Computed values

Compound, Symmetry, measured, Theory, Formation energy [eV per atom]
KNaB2O4, "R-3, No. 148", -, r2SCAN, -2.44
Th2PPo, "R-3m, No. 166", -, r²SCAN+rVV10, -1.36
copper cadmium germanium sulfide, "I-42m, No. 121", -, r2SCAN, -0.53
Li5Cu3Co2O10, "R-3m, No. 166", -, r²SCAN+U, -1.48
CaMg2, "P6_3/mmc, No. 194", formation enthalpy -39.3 kJ/mol, PBE, -0.12
YbYInH2, "I4mm, No. 107", -, r2SCAN, -0.75
diantimony trioxide, "P2_1/c, No. 14", "Sb2O3 (cubic, Fd-3m): formation enthalpy -708.8 kJ/mol (298 K)", r²SCAN+rVV10, -1.42
HfIr6Ga, "Fm-3m, No. 225", -, r2SCAN, -0.41
Heusler CuAuZn2, "Fm-3m, No. 225", -, r2SCAN, -0.15
CaBeAs2, "I4/mmm, No. 139", -, r2SCAN, -0.77
K5Na5Tl2O8, "Pmc2_1, No. 26", -, r2SCAN, -1.29
YTh, "R-3m, No. 166", -, r2SCAN, 0.06
Ca3Ag3Sb2P, "P-62m, No. 189", -, r2SCAN, -0.80
PdPt3, "Pm-3n, No. 223", -, PBE, 0.23
HgAl2Te4, P-42m, -, r²SCAN+rVV10, -0.44
Rb2SiP2, Ibam, -, r²SCAN+rVV10, -0.61
Sr2NbO3N, "Immm, No. 71", -, HSE06, -2.46
KTi2TaS6, "P-31m, No. 162", -, r²SCAN+rVV10, -1.51
Bi2ClF5, "Cm, No. 8", -, optB86b-vdW, -2.26
Zr2TiBr6, "Cm, No. 8", -, rev-vdW-DF2, -1.29
Tl2PtSiSe4, "I4/mcm, No. 140", -, r²SCAN+rVV10, -0.50
Cu2FeGaTe4, "I-4, No. 82", -, r²SCAN+rVV10, -0.17
Cs2Au3Hg, "Pmma, No. 51", -, r²SCAN+rVV10, -0.26
Rb2VO3F, "Cm, No. 8", -, r2SCAN, -2.56